Computed values

Compound  Symmetry  Functional  Share of the lattice thermal conductivity that is tunnelling between modes at 300 K by the Boltzmann equation in r2SCAN [%]  Ratio of the best direction's lattice thermal conductivity to the worst's at 300 K by the Boltzmann equation in r2SCAN  Lattice thermal conductivity in its worst direction at 300 K by the Boltzmann equation in r2SCAN [W/(m K)]  Mean width of the phonons, as a share of their frequency, at 300 K by the Boltzmann equation in r2SCAN [%]  Mean lattice thermal conductivity in r2SCAN with dispersion forces at 300 K [W/(m K)]
RuAsP  P2/m  Boltzmann equation in r2SCAN+rVV10  0.00  1.69  21.75  0.40  29.91